When the gas-phase dissociative electron attachment e⁻ + AlH3(py) → AlH2(py)⁻ + H (py: pyridine) is calculated with PBE0-D3(BJ)//ωB97X-D3(BJ) (remark: not checked against measurements; a ground state's spin is unsure), the thermochemical threshold energy at 0 K is 2.51 eV. When a free-standing (10$\bar{1}$0) slab, 0.35 nm thick, of VSi$_2$ [P6$_2$22] (atomic layers: 5, termination: Si on both faces, as-cut spacing to next Si layer: 0.64 Å) is calculated with RPBE on rescaled r2SCAN geometries (remark: functionals differ widely on its moments), the density of states at the Fermi level is 0.777 states/(eV atom). We ran PBEsol at r2SCAN's lattice on the H$_\text{i}$-Li$_\text{Ga}$ associate in wurtzite GaN (charge -1, C3v symmetry, local vibrational mode: the 3rd highest of 6, mostly of atoms other than the defect's H and Li, in a phonon gap) (remark: its lab check passed, but had no case like this) and found that its harmonic wavenumber is 492 cm-1. When electron ionization of gaseous RhF(CO)$_3$ with neutral loss of RhF(CO)$_2$ to leave CO⁺ and 2 free electrons is calculated with PBE0-D3(BJ)//ωB97X-D3(BJ) (remark: not checked against measurements), the thermochemical threshold energy at 0 K is 15.27 eV. We ran rev-vdW-DF2 on the band of the bend of OH bonded to Si (the 3rd highest in wavenumber of 3 such; 3 modes per cell) at the reacting site after the step O-H* + Si(nPr)(OMe)3 → O-Si(nPr)(OMe)2* + MeOH on α-cristobalite SiO$_2$(101) with a single-silanol density of 4.9 nm⁻² (cell area 1.6 nm²) (remark: such values missed their lab check in r2SCAN+rVV10; the product may have lower forms) and found that its harmonic wavenumber (intensity-weighted mean) is 915 cm-1. When a surface Si atom (bonded to 4 Ni and Si, and to C of the adsorbate; 0.2 Å above the adsorbate-free surface's top heavy atom) beside reacted AlHMe2 (split into CH4Al (on Ni and Si) and CH3 (on Si)) on bare (010) surface of NiSi (space group Pnma, b < a and b < c) (areal coverage of 0.89 per square nanometer) is calculated with r2SCAN ΔSCF on r2SCAN+rVV10 geometries (remark: its lab check passed, but had no case like this; the thin slab distorts; the surface is metastable, as it has a lower form; other products may be lower), the core-level Si 2p3/2 binding energy (from the Fermi level, calibrated to one measured line) is 99.41 eV, the core-level Si 2p3/2 binding-energy shift (relative to the substrate's own line) is -0.15 eV, the initial-state part of the Si 2p3/2 shift (relative to the substrate's own line) is -0.29 eV and the final-state (screening) part of the Si 2p3/2 shift (relative to the substrate's own line) is 0.14 eV. When Ta on Hf's site in monoclinic HfO2 [P21/c] (charge -1, spin 1, about C1 symmetry, nucleus: Hf with 7 O at 2.06 to 2.24 Å, 4.04 Å from the atom with the most spin) is calculated with DFT-HSE06 (remark: hardly checked against measurements for such a metal; the isotropic part lacks core polarization), the principal ¹⁷⁷Hf hyperfine value (smallest in size) is 3.36 MHz, the principal ¹⁷⁷Hf hyperfine value (middle in size) is 3.49 MHz and the principal ¹⁷⁷Hf hyperfine value (largest in size) is 4.38 MHz. We ran DFT-r2SCAN on polar orthorhombic (Pca21) HfO2 with Mo on 6.25% of the cation sites and compensating vacancies on 3.12% of the cation sites (stress-free, one quasi-random Hf29Mo2O64 cell) and found that its mean static permittivity (at fixed strain) is 24.9, its static permittivity along the long axis a (at fixed strain) is 21.5, its static permittivity along b (at fixed strain) is 24.9 and its static permittivity along the polar axis c (at fixed strain) is 28.3.